Calculated properties

| Compound | System | Theory | Remark | Energy barrier to migrate 10 Å from the most stable site [eV] |
|---|---|---|---|---|
| one excess Ga atom in hydrogenated a-SiN at 20 at.% H | charge +1, mean over cells | r2SCAN meta-GGA | not checked against measurements; the glass is a bond-switching model; a lower path may be missing; the guest binds to a flaw of the glass in some cells | 2.19 |
| an extra Au atom in amorphous As2Se3 | charge +1, mean over cells | r2SCAN meta-GGA | this method missed its lab check; a learned potential made the glass; the guest binds to a flaw of the glass in some cells | 0.88 |
| interstitial Mo in amorphous Al2O3 | charge +3, mean over cells | DD-PBE0 on r2SCAN geometries | not checked against measurements; a learned potential made the glass; a lower path may be missing | 4.94 |
| interstitial Cu in amorphous SiO2 | charge 0, mean over cells | r2SCAN meta-GGA | not checked against measurements; a learned potential made the glass | 0.59 |
| interstitial Mg in amorphous Si2N2O | charge 0, mean over cells | DD-PBE0 on r2SCAN geometries | not checked against measurements; a learned potential made the glass; a lower path may be missing; the guest binds to a flaw of the glass in some cells | 3.31 |
| interstitial Al in amorphous Al2SiO5 | charge +3, mean over cells | r2SCAN+rVV10 on r2SCAN geometries | not checked against measurements; a learned potential made the glass; a lower path may be missing | 3.00 |
| interstitial Cu in amorphous Nb2O5 | charge +2, mean over cells | r2SCAN meta-GGA | not checked against measurements; a learned potential made the glass | 1.29 |
| In_i in a-SiCN:H ([H] = 39 at.%) | charge +1, mean over cells | HSE06 on r2SCAN geometries | not checked against measurements; the glass is a bond-switching model | 0.98 |